| Compound | Symmetry | System | Method | Remark | Result |
|---|---|---|---|---|---|
| interstitially incorporated In in amorphous Zr2Al2O7 | - | charge state q = +2, electron chemical potential at midgap, average over the cells' most stable sites | HSE06 on r2SCAN geometries | not checked against measurements; a learned potential made the glass | incorporation energy relative to an isolated In atom -1.11 eV |
| dipalladium silicide | P-62m | Os(i) | RPBE on r2SCAN geometries | not checked against measurements; it pushes an atom of Pd off its site | dissolution energy of Os, referenced to bulk Os 1.60 eV |
| NbAl3 | I4/mmm | Zn on Nb's site | optB86b-vdW on r2SCAN geometries | not checked against measurements | solution energy of Zn relative to bulk Zn and bulk Nb 2.87 eV |
| tantalum monocarbide | Fm-3m | V_C–Ar complex, Ar with 6 Ta and 12 C neighbors, including vacancy formation, chemical potentials from gaseous Ar and pure C | RPBE on rescaled r2SCAN geometries | not checked against measurements | E_sol (no ZPE) 10.09 eV; impurity solution energy after r2SCAN zero-point correction 10.14 eV |
| platinum dialuminide | Fm-3m | Be(Al) | RPBE on r2SCAN geometries | not checked against measurements | solution energy of Be relative to bulk Be and bulk Al 1.16 eV |
| an extra Mo atom in amorphous La2Si2O7 | - | charge +1, Fermi level at mid-gap, mean over cells' lowest sites | r2SCAN+rVV10 on r2SCAN geometries | not checked against measurements; a learned potential made the glass | dissolution energy relative to bulk Mo 2.56 eV; incorporation energy relative to an isolated Mo atom -3.43 eV |
| divanadium nitride | P-31m | Si(V), rich limits from the elemental reference phases or the onset of spontaneous vacancy formation, neglecting secondary compound phases | RPBE on r2SCAN geometries | not checked against measurements | defect formation energy of dissolved Si, V-rich chemical potentials, bulk Si reference 2.47 eV; defect formation energy of dissolved Si, N-rich chemical potentials, bulk Si reference 1.20 eV |
| As2Se3 in the amorphous state | - | one NH3 molecule, most favorable site in one cell, center to nearest glass atom 2.2 Å before insertion, shortest contact after insertion 2.38 Å for N–As | r2SCAN on r2SCAN+rVV10 geometries | not checked against measurements; a learned potential made the glass; counted from a lower form of the glass | binding energy of the dissolved species in the host (free gas as zero, negative if bound) -0.36 eV |
| an extra La atom in amorphous MgSiO3 | - | charge 0, mean over cells' lowest sites | DFT (r2SCAN) | not checked against measurements; a learned potential made the glass; charge or spin leaves the guest in some cells; the glass settled further in some cells | dissolution energy relative to bulk La -0.09 eV; incorporation energy relative to an isolated La atom -4.02 eV |
| TiSi | Pnma | interstitial Pd | DFT (r2SCAN) | not checked against measurements | dissolution energy of Pd, referenced to bulk Pd 3.14 eV |
| tungsten silicide | I4/mmm | Nb(Si), rich limits from the elemental reference phases or the onset of spontaneous vacancy formation, neglecting secondary compound phases | RPBE on r2SCAN geometries | not checked against measurements; may not be converged with the cell's size | defect formation energy of dissolved Nb, W-rich chemical potentials, bulk Nb reference 2.14 eV; defect formation energy of dissolved Nb, Si-rich chemical potentials, bulk Nb reference 2.59 eV |
| rhodium aluminide | Pm-3m | Zn(Rh) | PBEsol on r2SCAN geometries | not checked against measurements | solution energy of Zn relative to bulk Zn and bulk Rh 2.67 eV |
| interstitial La atom in low-density a-SiO2 | - | charge state q = +1, electron chemical potential at midgap, average over the cells' most stable sites | r2SCAN+rVV10 on r2SCAN geometries | not checked against measurements; the glass is a bond-switching model | dissolution energy relative to bulk La -1.51 eV; incorporation energy relative to an isolated La atom -5.73 eV |
| an extra Y atom in phosphosilicate glass with one P to eight Si | - | charge +3, Fermi level at mid-gap, mean over cells' lowest sites | DD-PBE0 on r2SCAN geometries | not checked against measurements; the glass is a bond-switching model | incorporation energy relative to an isolated Y atom -6.49 eV |
| molybdenum mononitride | Pnma | Ga(N), rich limits from the elemental reference phases or the onset of spontaneous vacancy formation, neglecting secondary compound phases | optB86b-vdW on r2SCAN geometries | not checked against measurements; the perfect host can distort, which makes this less sure | defect formation energy of dissolved Ga, Mo-rich chemical potentials, bulk Ga reference 4.16 eV; defect formation energy of dissolved Ga, N-rich chemical potentials, bulk Ga reference 5.24 eV |
| titanium mononitride | Fm-3m | Os(i) | DFT (r2SCAN) | not checked against measurements | dissolution energy of Os, referenced to bulk Os 11.06 eV |
| MgAl2O4 in the amorphous state | - | one Ar atom, most favorable site in one cell, center to nearest glass atom 2.42 Å before insertion, shortest contact after insertion 2.67 Å for Ar–O | r2SCAN+rVV10 | not checked against measurements; a learned potential made the glass; bonds of the glass change | binding energy of the dissolved species in the host (free gas as zero, negative if bound) 1.39 eV; change in zero-point energy on dissolution 0.03 eV |
| interstitially incorporated Si in amorphous W39Si23N38 | - | optimized from starting points in the largest free-volume pockets, avg. over sites | RPBE on r2SCAN geometries | not checked against measurements; a learned potential made the glass; the glass settled further at some sites | dissolution energy relative to bulk Si -0.07 eV |
| titanium silicocarbide | P6_3/mmc | Sb(C) | PBEsol on r2SCAN geometries | not checked against measurements | Sb impurity formation energy, referenced to bulk Sb and diamond 6.60 eV |
| zirconium monocarbide | Fm-3m | Mn(i) | PBEsol on r2SCAN geometries | not checked against measurements | dissolution energy of Mn, referenced to bulk Mn 5.80 eV |
| MoP | P-6m2 | Cl trapped at a vacancy of P, Cl next to 6 Mo and 2 P, including the vacancy's formation, Cl taken from HCl with release of H2, removed P referred to the pure element | PBEsol on rescaled r2SCAN geometries | not checked against measurements | E_sol (no ZPE) 3.99 eV; impurity solution energy after r2SCAN zero-point correction 4.00 eV |
| nickel monosilicide | Pnma | Cd(i) | optB86b-vdW on r2SCAN geometries | not checked against measurements; it pushes an atom of Ni off its site | dissolution energy of Cd, referenced to bulk Cd 3.39 eV |
| dinickel silicide | Pnma | Cu(Si), rich limits from the elemental reference phases or the onset of spontaneous vacancy formation, neglecting secondary compound phases | PBEsol on r2SCAN geometries | not checked against measurements | defect formation energy of dissolved Cu, Ni-rich chemical potentials, bulk Cu reference -0.31 eV; defect formation energy of dissolved Cu, Si-rich chemical potentials, bulk Cu reference 1.56 eV |
| titanium disilicide | Cmcm | In(Ti) | DFT (r2SCAN) | not checked against measurements | solution energy of In relative to bulk In and bulk Ti 5.92 eV |
| Ta4N3 | I4/mmm | Cr(Ta), vacancy-ordered rock-salt structure, lowest-energy inequivalent site | DFT (r2SCAN) | not checked against measurements; the ideal crystal is unstable in this method | solution energy of Cr relative to bulk Cr and bulk Ta 0.95 eV |
| hafnium diboride | P6/mmm | Co(i) | DFT (r2SCAN) | not checked against measurements; may not be converged with the cell's size; it pushes an atom of B off its site | dissolution energy of Co, referenced to bulk Co 6.73 eV |
| Ti2AlC | P63/mmc | Ge on Al's site | DFT (r2SCAN) | not checked against measurements | solution energy of Ge relative to bulk Ge and bulk Al -0.48 eV |
| interstitially incorporated Nb in amorphous Ir45Ta55 | - | optimized from starting points in the largest free-volume pockets, avg. over sites | RPBE on r2SCAN geometries | not checked against measurements; a learned potential made the glass | dissolution energy relative to bulk Nb 0.40 eV; E_sol at the TS of the minimum-barrier hop (vs. bulk Nb) 2.22 eV |
| HfAl2O5 in the amorphous state | - | one H2 molecule, most favorable site in one cell, center to nearest glass atom 1.88 Å before insertion, shortest contact after insertion 2.10 Å for H–O | PBE0-D3(BJ) on r2SCAN+rVV10 geometries | not checked against measurements; a learned potential made the glass; for the intact gas, which may also react with the glass | binding energy of the dissolved species in the host (free gas as zero, negative if bound) 0.49 eV |
| interstitially incorporated Hf in amorphous Zr41Si11N48 | - | optimized from starting points in the largest free-volume pockets, avg. over sites | DFT (r2SCAN) | not checked against measurements; a learned potential made the glass; an estimate, as the glass settled further at some sites | dissolution energy relative to bulk Hf -0.73 eV |
| tungsten monocarbide | P-6m2 | V_C–S complex, S adjacent to 6 W and 8 C, including the cost of creating the vacancy, H2S as S source with H2 as by-product, elemental reservoir for the removed C | RPBE on rescaled r2SCAN geometries | not checked against measurements | E_sol (no ZPE) 1.39 eV; impurity solution energy after r2SCAN zero-point correction 1.35 eV |
| Ta4N5 | I4/m | V_Ta–B complex, B coordination: 3 N, incl. E_f(V_Ta) vs. elemental Ta, B source: B2H6, H2 released | DFT (r2SCAN) | not checked against measurements | E_sol (no ZPE) 2.90 eV; ZPE-corrected solution energy 2.59 eV |